Simulation summary

CuCd(SeO3)2 (P2_1/c, No. 14) was studied in BEEF-vdW (remark: in its own antiferromagnetic order), where its total magnetic moment per atom equals 0.00 μB/atom. Within PBEsol, BaMn2P2 (I4/mmm) is found to have a total magnetic moment per atom of 0.54 μB/atom. C15 LaRh2 (Fd-3m, No. 227) was studied in HSE06, where its total magnetic moment per atom equals 0.00 μB/atom. Within HSE06+D3, FeI2 (P-3m1) (remark: D3 may have made this false; in its own antiferromagnetic order) is found to have a total magnetic moment per atom of 0.00 μB/atom. full-Heusler Mn2VAl was studied in r2SCAN+D4, where its total magnetic moment per atom equals 1.04 μB/atom. In experiments on it, the saturation moment per atom is 0.5 μB (L2_1 Heusler). Within MS2, CdI2-type titanium dichloride (P-3m1, No. 164) (remark: in its own antiferromagnetic order) is found to have a total magnetic moment per atom of 0.00 μB/atom. Within PBE, spinel zinc manganite (remark: in its own antiferromagnetic order) is found to have a total magnetic moment per atom of 0.00 μB/atom. Within MS2, cerium hexaboride (CeB6) (Pm-3m, No. 221) (remark: in its own antiferromagnetic order) is found to have a total magnetic moment per atom of 0.00 μB/atom. Within r2SCAN, GdCOB (Ca4GdO(BO3)3) (Cm, No. 8) (remark: in its own antiferromagnetic order) is found to have a total magnetic moment per atom of 0.00 μB/atom. Within vdW-DF3-opt2, nickel chromite (NiCr2O4) (Fd-3m, No. 227) is found to have a total magnetic moment per atom of 0.14 μB/atom. Measurements on it find a saturation moment per atom of 0.0471 μB (spinel, 4 K). Within PBE0, CeSn3 (Pm-3m, No. 221) is found to have a total magnetic moment per atom of 0.01 μB/atom. RbOs2O6 (Fd-3m) was studied in BLYP, where its total magnetic moment per atom equals 0.00 μB/atom.